First-principles data

With HSE06, we obtain for a Ga dangling bond back-bonded to three N atoms near the interface of SiO2 on the polar faces of Al0.25Ga0.75N (0.6 Å into the Al0.25Ga0.75N from interface 1, the metal face, (0001), of Al0.25Ga0.75N against SiO2, total charge 0, reaction: among the atoms of Ga• + H2S, a step that breaks Ga-O and S-H and forms Al-S, Ga-O and O-H) (remark: one path at one site in one model; a more direct path may be much lower; more than one step, with one saddle converged; not checked against measurements) a transition-state energy, ETS, with the bare neutral dangling bond and H2S in the gas phase as the energy zero of 1.11 eV.